Calculated properties

Formula  System  Functional  Remark  Result
bare W(110)  N atom (bonded to 2 C, and to W of the surface) of intact adsorbed 1,2,4-triazole, coverage 0.88 per nm²  r2SCAN ΔSCF on r2SCAN+rVV10 geometries  its lab check passed, but had no case like this  N 1s core-level binding energy relative to EF (calibrated against one experimental peak) 398.18 eV
(101)-oriented α-cristobalite SiO2 with a single-silanol surface concentration of 4.9 × 10¹⁴ cm⁻²  N atom (in C7H10HfN; bonded to 2 C and Hf; accepting an H bond from O) of the adsorbed product of the step O-Hf(C5H5)(NMe2)2* → O-Hf(C5H5)(NMeCH2)* + HNMe2 (earlier: HfCp(NMe2)3 binds at O-H and loses NMe2 as HNMe2), coverage 0.61 per nm²  r2SCAN ΔSCF on r2SCAN+rVV10 geometries  its lab check passed, but had no case like this; the product may have lower forms  N 1s binding energy (referenced to the vacuum level of the adsorbate-free surface, calibrated to one measured line) 402.75 eV
amorphous Si3N4 (NH2: 4.3 nm⁻², NH: 4.3 nm⁻²)  surface N atom (bonded to 2 H and Si, and to Si of the adsorbate; 0.9 Å below the adsorbate-free surface's top heavy atom) beside intact adsorbed SiF4, coverage 0.86 per nm²  PBEsol ΔSCF on r2SCAN+rVV10 geometries  its lab check passed, but had no case like this; one small patch, and a learned potential made the glass; the surface is metastable, as it has a lower form; at best metastable, as a reacted form is lower  N 1s binding energy (referenced to the vacuum level of the adsorbate-free surface, calibrated to one measured line) 403.64 eV; N 1s core-level shift with respect to the substrate line 2.47 eV
amorphous Al2O3 between TaN(001) electrodes  mean line of the regular N atoms inside the electrode in a stack  PBEsol ΔSCF on r2SCAN geometries  one small model of the interface; the stack has a lower, rebuilt form  N 1s core-level binding energy referenced to EF and calibrated against one experimental peak 398.26 eV
bare Ir(111)  N atom (bonded to 2 N, and to Ir of the surface) of intact adsorbed benzotriazole, coverage 0.98 per nm²  RPBE ΔSCF on r2SCAN+rVV10 geometries  its lab check passed, but had no case like this  N 1s core-level binding energy relative to EF (calibrated against one experimental peak) 399.25 eV
clean (100) surface of silicon with p(2×2) ordering of buckled dimers  N atom (in C2H6N; bonded to 2 C, and to Si of the surface) of reacted Sn(NMe2)4 (split into C6H18N3Sn (on Si) and C2H6N (on Si)), coverage 0.85 per nm²  r2SCAN ΔSCF on r2SCAN+rVV10 geometries  its lab check passed, but had no case like this; other products may be lower  N 1s binding energy (referenced to the vacuum level of the adsorbate-free surface, calibrated to one measured line) 403.50 eV
bare NiAl(110) surface  N atom (bonded to 2 C and Si) of intact adsorbed SiH(NMe2)3, coverage 1.08 per nm²  PBEsol ΔSCF on r2SCAN+rVV10 geometries  its lab check passed, but had no case like this; at best metastable, as a reacted form is lower; the hole is probably overscreened in this small cell; a charge-transfer final state, so the main line may lie higher  N 1s core-level binding energy relative to EF (calibrated against one experimental peak) 400.18 eV
(2×2)-O/Ru(0001) (0.25 ML, hcp hollow)  N atom (in C4H12N2Si; bonded to 2 C and Si) of reacted SiH2(NMe2)2 (split into C4H12N2Si (on O and Ru) and 2 × H (on Ru)), coverage 0.99 per nm²  r2SCAN ΔSCF on r2SCAN+rVV10 geometries  its lab check passed, but had no case like this; other products may be lower  N 1s core-level binding energy relative to EF (calibrated against one experimental peak) 398.02 eV
TiN(111), with a full layer of O in the places of the next N, and H on one O in three  surface N atom (bonded to 6 Ti; 2.3 Å below the surface's top heavy atom; one of 12 alike)  r2SCAN ΔSCF on r2SCAN+rVV10 geometries  its lab check passed, but had no case like this; an idealized termination  N 1s core-level binding energy relative to EF (calibrated against one experimental peak) 397.35 eV; N 1s core-level shift with respect to the substrate line 0.13 eV; initial-state contribution to the N 1s core-level shift relative to the substrate peak 0.08 eV; N 1s final-state shift vs. the substrate line 0.05 eV
pristine C54 TiSi2(001)  N atom (in C8H24N4Ta; bonded to 2 C and Ta, and to Ti of the surface; one of 2 alike) of reacted Ta(NMe2)5 (split into C8H24N4Ta (on Si and Ti) and C2H6N (on Ti)), coverage 0.64 per nm²  RPBE ΔSCF on r2SCAN+rVV10 geometries  its lab check passed, but had no case like this; the thin slab distorts; the surface is metastable, as it has a lower form; other products may be lower  N 1s core-level binding energy relative to EF (calibrated against one experimental peak) 398.26 eV
TaN(001)/m-HfO2(001)/TaN(001) MIM structure  N atom (bonded to 4 Ta at 2.06 to 2.20 Å; in the electrode's outer plane) in a stack  PBEsol ΔSCF on r2SCAN geometries  atoms' shifts narrowly missed their lab check; one small model of the interface; the stack has a lower, rebuilt form  N 1s core-level binding energy referenced to EF and calibrated against one experimental peak 397.39 eV; N 1s chemical shift from the mean binding energy in the electrode interior -0.62 eV; initial-state shift ΔEB of the N 1s level relative to its mean in the interior of the electrode -0.59 eV; N 1s BE shift due to final-state effects, relative to the mean BE inside the electrode -0.03 eV
structurally distorted (100)-oriented cubic TaN with a bare surface  N atom (bonded to 2 C and Si, and to Ta of the surface; one of 2 alike) of intact adsorbed SiMe2(NMe2)2, coverage 0.65 per nm²  PBEsol ΔSCF on r2SCAN+rVV10 geometries  its lab check passed, but had no case like this; the thin slab distorts; the surface is metastable, as it has a lower form; partly dissociated, with a bond stretched by over 18%; the slab is probably too thin, so it may be 0.4 eV off; the hole is probably overscreened in this small cell  N 1s core-level binding energy relative to EF (calibrated against one experimental peak) 399.40 eV; N 1s core-level shift with respect to the substrate line 0.76 eV